Computed values

ordered Ga0.25Al0.75N (Pm, monoclinic)
functional: r2SCAN with independent particles and HSE06's gap, where absorption reaches 1 per μm
photon energy at which absorption reaches 1 per μm: 4.98 eV

Br4SeTl2 (I4/mmm, tetragonal), gap: HSE06, wavelength: 589, thickness: 500
functional: r2SCAN with independent particles and HSE06's gap, where absorption reaches 1 per μm
remark: by direct transitions alone, 0.99 eV above the indirect gap
photon energy at which absorption reaches 1 per μm: 3.26 eV

AsSbTe3 (C2/m, monoclinic)
functional: an independent-particle absorption spectrum (r2SCAN+rVV10, shifted to G0W0's gap)
remark: by direct transitions alone, 0.23 eV above the indirect gap
photon energy at which absorption reaches 1 per μm: 1.00 eV

O-form phosphoric anhydride
functional: r2SCAN with independent particles and HSE06's gap, where absorption reaches 1 per μm
remark: 0.38 eV above the gap
photon energy at which absorption reaches 1 per μm: 8.00 eV

Zn2GeO4 (R-3), gap: own, wavelength: 589, thickness: 500
functional: r2SCAN with independent particles and HSE06's gap, where absorption reaches 1 per μm
photon energy at which absorption reaches 1 per μm: 4.11 eV

antiperovskite GeOSr3 (Pnma, orthorhombic)
functional: r2SCAN with independent particles and HSE06's gap, where absorption reaches 1 per μm
photon energy at which absorption reaches 1 per μm: 0.81 eV

kagome-staircase manganese(II) orthovanadate, gap: own, wavelength: 496, thickness: 200
functional: r2SCAN+U with independent particles and r2SCAN+U's gap, where absorption reaches 1 per μm
remark: by direct transitions alone, 0.07 eV above the indirect gap
photon energy at which absorption reaches 1 per μm: 2.09 eV

Li3BN2 (P42/mnm), gap: HSE06, wavelength: 589, thickness: 500
functional: r2SCAN with independent particles and HSE06's gap, where absorption reaches 1 per μm
remark: by direct transitions alone, 0.57 eV above the indirect gap
photon energy at which absorption reaches 1 per μm: 5.24 eV

Ba2YInTe5 (Cmc21), gap: HSE06, wavelength: 750, thickness: 500
functional: r2SCAN with independent particles and HSE06's gap, where absorption reaches 1 per μm
photon energy at which absorption reaches 1 per μm: 1.55 eV

magnesium ditantalate (MgTa2O6) (P4_2/mnm, tetragonal)
functional: r2SCAN with independent particles and HSE06's gap, where absorption reaches 1 per μm
remark: 0.58 eV above the gap
photon energy at which absorption reaches 1 per μm: 5.02 eV

kesterite CZGeS (I-4, tetragonal), gap: own, wavelength: 589, thickness: 500
functional: r2SCAN with independent particles and r2SCANh's gap, where absorption reaches 1 per μm
photon energy at which absorption reaches 1 per μm: 1.91 eV

S2Sb2Se (Pnma, orthorhombic)
functional: r2SCAN with independent particles and HSE06's gap, where absorption reaches 1 per μm
remark: by direct transitions alone, 0.23 eV above the indirect gap
photon energy at which absorption reaches 1 per μm: 0.57 eV

Ag2BaS4Si (I222, orthorhombic), gap: HSE06, wavelength: 589, thickness: 500
functional: r2SCAN+rVV10 with independent particles and HSE06's gap, where absorption reaches 1 per μm
remark: by direct transitions alone, 1.30 eV above the indirect gap
photon energy at which absorption reaches 1 per μm: 3.24 eV

ordered In0.25Ga0.75N (Pmn2_1, orthorhombic)
functional: an independent-particle absorption spectrum (r2SCAN, shifted to G0W0's gap)
photon energy at which absorption reaches 1 per μm: 2.56 eV
theoretical height of the onset of absorption above the band gap: 0.04 eV
birefringence at 589 nm: 0.029
refractive index at 589 nm: 2.41

Al2SiTe (I-42d, tetragonal)
functional: r2SCAN+rVV10 with independent particles and HSE06's gap, where absorption reaches 1 per μm
remark: 0.95 eV above the gap
photon energy at which absorption reaches 1 per μm: 2.53 eV

O6ScV2 (Cm, monoclinic)
functional: r2SCAN+U with independent particles and r2SCAN+U's gap, where absorption reaches 1 per μm
photon energy at which absorption reaches 1 per μm: 1.01 eV

Mg3Te2Se (Cmc21)
functional: r2SCAN with independent particles and HSE06's gap, where absorption reaches 1 per μm
photon energy at which absorption reaches 1 per μm: 3.43 eV

LiCa3RuO6 (R-3c), gap: HSE06, wavelength: 193, thickness: 500
functional: r2SCAN with independent particles and HSE06's gap, where absorption reaches 1 per μm
photon energy at which absorption reaches 1 per μm: 2.85 eV

PbGa2O5 (Cmcm), gap: HSE06, wavelength: 589, thickness: 500
functional: r2SCAN with independent particles and HSE06's gap, where absorption reaches 1 per μm
remark: by direct transitions alone, 0.69 eV above the indirect gap
photon energy at which absorption reaches 1 per μm: 3.02 eV

Cu4Mg2O21V6 (P1, triclinic)
functional: r2SCAN+U with independent particles and r2SCAN+U's gap, where absorption reaches 1 per μm
remark: by direct transitions alone, 0.36 eV above the indirect gap
photon energy at which absorption reaches 1 per μm: 2.29 eV

LiSiBO4 (I-4), gap: HSE06, wavelength: 589, thickness: 500
functional: r2SCAN+rVV10 with independent particles and HSE06's gap, where absorption reaches 1 per μm
remark: by direct transitions alone, 0.56 eV above the indirect gap
photon energy at which absorption reaches 1 per μm: 9.21 eV

Br6SbTl3 (P2_1/c, monoclinic)
functional: r2SCAN with independent particles and HSE06's gap, where absorption reaches 1 per μm
photon energy at which absorption reaches 1 per μm: 2.48 eV

ilmenite-type zinc metagermanate (R-3, rhombohedral)
functional: r2SCAN with independent particles and HSE06's gap, where absorption reaches 1 per μm
remark: by direct transitions alone, 0.35 eV above the indirect gap
photon energy at which absorption reaches 1 per μm: 4.80 eV

Mg3S2Se (Immm, orthorhombic)
functional: an independent-particle absorption spectrum (r2SCAN+rVV10, shifted to G0W0's gap)
remark: 1.19 eV above the gap
photon energy at which absorption reaches 1 per μm: 5.43 eV

O5Ti2V (C2/c, monoclinic)
functional: r2SCAN+U with independent particles and r2SCAN+U's gap, where absorption reaches 1 per μm
remark: by direct transitions alone, 0.10 eV above the indirect gap
photon energy at which absorption reaches 1 per μm: 0.70 eV

ordered MgTe0.75Se0.25 (P-4m2, tetragonal)
functional: r2SCAN with independent particles and G0W0's gap, where absorption reaches 1 per μm
photon energy at which absorption reaches 1 per μm: 3.99 eV

KSbS2 (C2/c)
functional: r2SCAN with independent particles and HSE06's gap, where absorption reaches 1 per μm
remark: by direct transitions alone, 0.21 eV above the indirect gap
photon energy at which absorption reaches 1 per μm: 2.29 eV

AlO6Ta2 (P4_2/mnm, tetragonal), gap: HSE06, wavelength: 589, thickness: 500
functional: r2SCAN with independent particles and HSE06's gap, where absorption reaches 1 per μm
remark: by direct transitions alone, 0.07 eV above the indirect gap
photon energy at which absorption reaches 1 per μm: 1.54 eV

AgGaMgSe3 (Cm, monoclinic)
functional: r2SCAN+rVV10 with independent particles and HSE06's gap, where absorption reaches 1 per μm
remark: by direct transitions alone, 0.19 eV above the indirect gap
photon energy at which absorption reaches 1 per μm: 1.48 eV

olivine magnesium manganese orthosilicate
functional: r2SCAN+U with independent particles and r2SCAN+U's gap, where absorption reaches 1 per μm
remark: by direct transitions alone, 1.06 eV above the indirect gap
photon energy at which absorption reaches 1 per μm: 4.65 eV

ecandrewsite (zinc metatitanate)
functional: r2SCAN+rVV10 with independent particles and HSE06's gap, where absorption reaches 1 per μm
remark: by direct transitions alone, 0.11 eV above the indirect gap
photon energy at which absorption reaches 1 per μm: 4.88 eV

rubidium tetraperoxoniobate (Rb3Nb(O2)4) (I-42m, tetragonal), gap: HSE06, wavelength: 589, thickness: 500
functional: r2SCAN with independent particles and HSE06's gap, where absorption reaches 1 per μm
remark: by direct transitions alone, 0.23 eV above the indirect gap
photon energy at which absorption reaches 1 per μm: 4.89 eV